Simulation summary

Formula  Space group  System  Theory  Remark  Result
Li2PdI6 (lithium palladium iodide)  -  Li-site K in a sheet, substituted fraction x = 1/8  AM05  -  electron affinity 5.37 eV
tetragonal Sc4Bi2O (scandium bismuth oxide)  I4/mmm, No. 139  (100) surface plane, 10.7 Å thick  PBEsol  -  specific surface energy 1.05 J m⁻²
rhombohedral HfTeH2  R3m, No. 160  (11-20) surface plane, 10.6 Å thick  sX-LDA  -  electron affinity 3.98 eV
hexagonal Y2Ni3Cu intermetallic  P63/mmc, No. 194  (10-10) surface plane, 8.8 Å thick  N12  -  work function 2.76 eV
monoclinic Y2ScIn3Se6 (yttrium scandium indium selenide)  C2/m, No. 12  In-site Cd (site 2 of 2), substituted fraction x = 1/12  r²SCAN+rVV10  doubtful: the moment doesn't fit the electron count, so bands are partly filled on this k-mesh  M_tot per cell 0.750 Bohr magnetons; max. atomic spin moment ms 0.296 Bohr magnetons
χ-Co3W  -  W-site As, substituted fraction x = 1/6  PBEsol  -  length of lattice vector a 5.035 angstrom; lattice parameter c 4.038 angstrom; ⟨d⟩ from the doped site to its 12 NNs 2.513 angstrom; relative change in volume per atom -0.583 %
hexagonal LuIrSn intermetallic  P-62m, No. 189  (10-10) surface plane, 12.9 Å thick  HSE12  doubtful: it includes the strain energy of another functional's geometry  specific surface energy 1.58 J m⁻²
tetragonal ZrPd3 intermetallic  I4/mmm, No. 139  neutral Zr-on-Pd antisite defect (site 2 of 2), supercell size: 32 atoms, chemical potential limit: Zr-rich  PBEsol  -  ΔEf -0.19 eV
orthorhombic NbW6Mo intermetallic  Cmmm, No. 65  -  vdW-DF2  -  DOS within ~0.4 eV of EF 0.447 states/eV per atom
Ta3Ru  Pm-3n  -  r²SCAN+SOC  -  DOS within ~0.4 eV of EF 0.596 states/eV per atom
orthorhombic AgCNS  -  Ag-site vanadium, substituted fraction x = 1/8  PBEsol  doubtful  max. atomic spin moment ms 2.166 Bohr magnetons
monoclinic Ge2Sb4SeTe7  Pm, No. 6  neutral missing Te atom (site 6 of 7), supercell of 28 atoms  HSE06  -  theoretical energy of the lowest unoccupied state relative to the highest occupied state 0.085 eV